Computed values

Task: estimate the one-shot HSE06 on r2SCAN+rVV10 orbitals and geometries result for a free-standing (101) film of 8 cation layers cut from polar orthorhombic (Pca21) ZrO2 (polar axis c, with 1 H2O taken up on each face per 37 Å² cell) (remark: the same calculation in r2SCAN+rVV10 missed its lab check; includes the effect of the field from its faces' net charge; the bare film is only metastable; it may have no barrier to the lower form; only metastable).
Answer: mean H2O uptake energy per molecule, relative to the adsorbate-free film (negative if downhill) -2.041 eV

Task: estimate the r2SCAN+rVV10 result for a Pca2_1 HfO2 (011) slab in vacuum (8 cation layers) (polar c axis, OH⁻ groups added to the positive face and H⁺ ions to the negative face, 2 of each per 37 Å² surface cell) (remark: not checked against measurements; includes the effect of the field from its faces' net charge; the bare film is only metastable; it may have no barrier to the lower form; only metastable).
Answer: E(products) − E(reactants) per pair of charges put on the faces when the bare slab takes up H2O -2.007 eV